tetragonal In2PdPr (I4mm) by r2SCAN -> formation energy -0.8 eV/atom
orthorhombic Ga3Ni2Sr (Cmcm) by r2SCAN -> resistivity times mean free path along worst axis 21.0 ×10⁻¹⁶ Ω m²
triclinic C34H30O8 (P-1) by r2SCAN+rVV10 -> volume 9 Å³/atom
orthorhombic FeHfMo (Imma) by r2SCAN -> states at Fermi level with spin-orbit coupling 0.69 per eV per atom
rhombohedral Ni2Sr2Zn (R-3m) by r2SCAN+rVV10 -> computed band gap 0.0 eV
La6RuIr2Br3 (C2/m) by r2SCAN+rVV10 -> mean Bader basin volume (La) 24.3 Å³, mean Bader basin volume (Ru) 30.6 Å³, mean Bader basin volume (Ir) 32.9 Å³, mean Bader basin volume (Br) 35.9 Å³
NbGe (P212121) by r2SCAN -> states at the Fermi level per eV per atom of its element (Nb 4d) 0.50, states at the Fermi level per eV per atom of its element (Ge 4s) 0.010, states at the Fermi level per eV per atom of its element (Ge 4p) 0.12
tetragonal ordered YIr2Ge0.5Si1.5 (P-4m2) by r2SCAN -> field gradient Vzz (Y) 4.16 ×10²¹ V/m², field gradient's asymmetry (Y) 0.16, field gradient Vzz (Ge) -4.50 ×10²¹ V/m², field gradient's asymmetry (Ge) 0.00, quadrupole coupling size (Ge) 21.3 MHz, highest NQR line (Ge) 3.55 MHz
rhombohedral AuGaS2 (R-3m) by r2SCAN -> electron mass (in the ab plane) 0.25 m_e, electron mass (along c) 0.34 m_e
HfMnPd14 (P4/mmm) by r2SCAN -> magnetic moment 0.4 μB/atom
tetragonal HfPt2Y2 (P4/mbm) by r2SCAN -> volume 22 Å³/atom
C15H15F2NO3 (P-1) by r2SCAN+rVV10 -> mean Bader basin volume (C) 8.7 Å³, mean Bader basin volume (H) 6.3 Å³, mean Bader basin volume (O) 16.6 Å³, mean Bader basin volume (N) 11.4 Å³, mean Bader basin volume (F) 15.4 Å³
triclinic GaPSe3Te (P1) by r2SCAN+rVV10 -> field gradient Vzz (Ga) 2.63 ×10²¹ V/m², field gradient's asymmetry (Ga) 0.49, quadrupole coupling size (Ga) 10.9 MHz, highest NQR line (Ga) 5.65 MHz, field gradient Vzz (P) -1.45 ×10²¹ V/m², field gradient's asymmetry (P) 0.35
La8Bi5Se (I-4) by r2SCAN+rVV10 -> magnetic moment 0.2 μB/atom
monoclinic Cl7Cs4U (C2/m) by HSE06 -> computed least direct gap 2.82 eV
tetragonal CaCu8P4 (I4/m) by r2SCAN -> mean Bader basin volume (Ca) 15.5 Å³, mean Bader basin volume (Cu) 11.7 Å³, mean Bader basin volume (P) 20.1 Å³